DFT results

Q: What does derived from first-order quasi-harmonic phonons in HSE06 (with r2SCAN's k-mesh correction) give for Mg4B6O12S [I-43m]?
A: The thermoelastic relaxation strength at 300 K by HSE06 is 1.44 parts per thousand.